transition state for diffusion of H into the TiN(100) surface, 9.8 hydrogen adatoms per square nanometer (7 per cell), all left on the surface but the most weakly bound, which is between its best surface site and its best buried site no deeper than 2.15 Å by rev-vdW-DF2 (remark: rough, as the saddle is mainly a motion of other atoms; the saddle leads to a state with another adatom moved) -> vibrational frequency of H in the fixed host (lower of two modes across the path) 1316 cm⁻¹, vibrational frequency of H in the fixed host (higher of two modes across the path) 1482 cm⁻¹
the transition state for diffusion of H into the Al-terminated NiAl(100) surface, 1.5 H atoms/nm², between its most stable site up to 2.15 Å deep and that 2.15 to 4.3 Å deep by rev-vdW-DF2 -> vibrational frequency of H in the fixed host (lower of two modes across the path) 833 cm⁻¹, vibrational frequency of H in the fixed host (higher of two modes across the path) 1562 cm⁻¹
H_ad on RuAl(110) (mixed Al/Ru termination), H coverage 10.5 atoms/nm² (8 per cell), most weakly bound adatom at its most stable site, the rest staying adsorbed by rev-vdW-DF2 -> vibrational frequency of H in the fixed host (lowest of three modes) 518 cm⁻¹, vibrational frequency of H in the fixed host (middle of three modes) 583 cm⁻¹, vibrational frequency of H in the fixed host (highest of three modes) 1857 cm⁻¹